Simulation summary

Formula	Case	Theory	Remark	Infrared band strength per cell for out-of-plane polarisation [km/mol]
α-cristobalite SiO2(101) surface with 4.9 single silanol groups per nm²	band of the Si-O stretch of OH bonded to Hf and Si (mixed with the motion of the slab's own bonds; bend of OH bonded to Si; 2 modes per cell) at the reacting site after the step O-HfCl3* + N2H4 → O-HfCl2(NHNH2)* + HCl (earlier: HfCl4 binds at O-H and loses Cl as HCl), 1.6 nm² cell	rev-vdW-DF2	not checked against measurements; the product may have lower forms; less sure, as it couples to atoms that were held	55